Computed values

- CsHF (#12), at p = 1.5 GPa: r2SCAN meta-GGA (remark: doubtful: two programs disagree under PBEsol) minimum first-shell coordination distance d_min of H 0.757 Å, distance from hydrogen to the furthest atom in its first coordination sphere 0.757 Å